Computed values

| Formula | Symmetry | Method | Remark | Energy of mixing from NiCu and NiMn in the Pmmn structure [meV/atom] |
|---|---|---|---|---|
| CuMnNi$_{2}$ | C2/c | r2SCAN+rVV10 | not the ground state; doubtful: it includes the strain energy of another functional's geometry | -213.3 |